First-principles data

We ran rMGGAC on Z-phase TaCrN (P4/nmm) ((001) biaxial strain, ε = -0.75%) and found that its mean density of states in a window of roughly ±0.2 eV centred on EF is 0.339 states/eV per atom. When RhCu (R3̄m) is calculated with MS2, the mean density of states in a window of roughly ±0.2 eV centred on EF is 1.210 states/eV per atom and the mean magnitude of the group velocity on the Fermi surface is 3.818 10⁵ m/s. We ran LDA on NaBaTa₂O₆ (P4/mmm) and found that its mean density of states in a window of roughly ±0.2 eV centred on EF is 0.160 states/eV per atom. When CuNbAl₂ (P4/mmm) is calculated with MS1, the mean density of states in a window of roughly ±0.2 eV centred on EF is 0.273 states/eV per atom and the mean magnitude of the group velocity on the Fermi surface is 5.934 10⁵ m/s. When V₄Pt (C2/m) is calculated with LDA, the mean density of states in a window of roughly ±0.2 eV centred on EF is 1.096 states/eV per atom. When FeCo₂Sb (I4/mmm) is calculated with HSE12s (remark: doubtful: the cell isn't fully relaxed), the mean density of states in a window of roughly ±0.2 eV centred on EF is 0.159 states/eV per atom, the degree of spin polarisation around EF is -32.62 % and the maximum local spin moment is 3.525 μB. We ran r2SCAN-L on Sc3Ru2Au (Cmmm) and found that its mean density of states in a window of roughly ±0.2 eV centred on EF is 0.306 states/eV per atom. We ran r2SCAN on PdAu₅ (Cmmm) and found that its mean density of states in a window of roughly ±0.2 eV centred on EF is 0.295 states/eV per atom.